Calculated properties

Pd on W's site in WSi2 in I4/mmm was studied in optB86b-vdW on r2SCAN geometries (remark: not checked against measurements; may not be converged with the cell's size), where its defect formation energy of dissolved Pd, chemical potentials fixed by bulk Pd and bulk W equals 1.75 eV.
Within RPBE on rescaled r2SCAN geometries, B trapped at a vacancy of N in WN in Pm-3m (B next to 6 W, including the vacancy's formation, B taken from B2H6 with release of H2, removed N referred to the pure element) (remark: not checked against measurements; a site further from the vacancy may bind it more) is found to have a solution energy E_sol excluding zero-point energy of 2.40 eV and a ΔE_sol (with r2SCAN ZPE correction) of 2.11 eV.
Substitutional Rh on the Zr site (Rh_Zr) in ZrN (zirconium mononitride) in Fm-3m (Δμi ≤ 0 and vacancy E_f ≥ 0 as the only bounds on the rich limits, no limits from other compounds) was studied in optB86b-vdW on r2SCAN geometries (remark: not checked against measurements), where its dissolution energy of Rh from bulk Rh (Zr-rich) equals 4.24 eV and its dissolution energy of Rh from bulk Rh (N-rich) equals 1.43 eV.
Within PBEsol on r2SCAN geometries, an Ge atom inserted into amorphous AlN (charge state +2, EF at midgap, averaged over the lowest-energy site of each cell) (remark: not checked against measurements; a learned potential made the glass) is found to have a dissolution energy relative to bulk Ge of 1.80 eV and a solution energy with a gas-phase Ge atom as reference of -2.35 eV.
Pd on N's site in TaN in P-6m2 (rich limits set by the pure elements or spontaneous vacancies, ignoring other compounds) was studied in optB86b-vdW on r2SCAN geometries (remark: not checked against measurements), where its dissolution energy of Pd from bulk Pd (Ta-rich) equals 7.30 eV and its dissolution energy of Pd from bulk Pd (N-rich) equals 9.97 eV.
C at a vacancy trap on the Nb sublattice of NbN (niobium mononitride) in P-6m2 (C with 1 N neighbours, host N displaced off lattice sites, vacancy formation included, C from CH4 releasing H2, removed Nb referenced to the pure element) was studied in r2SCAN (remark: not checked against measurements), where its solution energy E_sol excluding zero-point energy equals 8.05 eV and its heat of solution with zero-point correction equals 7.52 eV.
Within r2SCAN, P at a vacancy trap on the Ni sublattice of Al3Ni2 in P-3m1 (P coordination: 8 Al + 3 Ni, vacancy E_f included, P ref.: PH3 with H2 evolved, Ni ref.: pure element) (remark: not checked against measurements) is found to have a solution energy E_sol excluding zero-point energy of 2.05 eV and a heat of solution with zero-point correction of 1.85 eV.
Within r2SCAN+rVV10 on rescaled r2SCAN geometries, Ar trapped at a vacancy of Zr in ZrSi2 in Cmcm (Ar next to 10 Si, including the vacancy's formation, Ar taken from Ar gas, removed Zr referred to the pure element) (remark: not checked against measurements) is found to have a solution energy E_sol excluding zero-point energy of 8.37 eV and a ΔE_sol (with r2SCAN ZPE correction) of 8.41 eV.
Within DD-PBE0 on r2SCAN geometries, an Ru atom inserted into amorphous WO3 (charge state +3, EF at midgap, averaged over the lowest-energy site of each cell) (remark: not checked against measurements; a learned potential made the glass; the glass settled further in some cells) is found to have a solution energy with a gas-phase Ru atom as reference of -8.15 eV.
Cl at an interstitial site (Cl_i) in CoSi (cobalt monosilicide) in P213 (most stable site, Cl next to 2 Co and 2 Si, host Si displaced off the lattice sites, Cl taken from HCl with release of H2) was studied in PBEsol on rescaled r2SCAN geometries (remark: not checked against measurements; the small cell strains the interstitial, raising its energy), where its solution energy E_sol excluding zero-point energy equals 9.17 eV and its ΔE_sol (with r2SCAN ZPE correction) equals 9.20 eV.
Br at a vacancy trap on the W sublattice of WC (tungsten monocarbide) in P-6m2 (Br coordination: 6 C + 2 W, vacancy E_f included, Br ref.: HBr with H2 evolved, W ref.: pure element) was studied in r2SCAN+rVV10 on rescaled r2SCAN geometries (remark: not checked against measurements), where its solution energy E_sol excluding zero-point energy equals 9.90 eV and its ΔE_sol (with r2SCAN ZPE correction) equals 9.90 eV.
an extra Pt atom in amorphous Si2N2O (charge +2, Fermi level at mid-gap, mean over cells' lowest sites) was studied in HSE06 on r2SCAN geometries (remark: not checked against measurements; a learned potential made the glass; the guest binds to a flaw of the glass in some cells), where its solution energy with a gas-phase Pt atom as reference equals -0.34 eV.
Substitutional Cu on the Ru site (Cu_Ru) in Al3Ru2 in I4/mmm was studied in r2SCAN (remark: not checked against measurements), where its defect formation energy of dissolved Cu, chemical potentials fixed by bulk Cu and bulk Ru equals 1.21 eV.
Within r2SCAN+rVV10 on r2SCAN geometries, an interstitial Rb in p-OSG (SiCOH), CH3/Si = 2/3 (defect charge 0, energetically preferred site of each cell, arithmetic mean over cells) (remark: not checked against measurements; the glass is a bond-switching model; charge or spin leaves the guest in some cells) is found to have a dissolution energy relative to bulk Rb of 0.15 eV and a solution energy with a gas-phase Rb atom as reference of -0.68 eV.
Within RPBE on rescaled r2SCAN geometries, Br at an interstitial site (Br_i) in Al (aluminium) in Fm-3m (most favorable position, Br 4-fold coordinated by Al, with respect to Br in gaseous Br2) (remark: not checked against measurements; the small cell strains the interstitial, raising its energy) is found to have a solution energy E_sol excluding zero-point energy of 4.49 eV and a ΔE_sol (with r2SCAN ZPE correction) of 4.52 eV.
Br at a vacancy trap on the Al sublattice of PtAl2 (platinum dialuminide) in Fm-3m (4 Pt and 6 Al around the Br atom, energy to form the vacancy counted, Br2 gas as the Br source, removed Al placed in a pure Al reservoir) was studied in PBEsol on rescaled r2SCAN geometries (remark: not checked against measurements), where its solution energy E_sol excluding zero-point energy equals 2.16 eV and its ΔE_sol (with r2SCAN ZPE correction) equals 2.17 eV.